r²SCAN gives the Lu4Sc4GaAl7O24(110) surface (space group P-1) a semilocal electron affinity of 1.99 eV and a semilocal ionisation energy of 7.40 eV.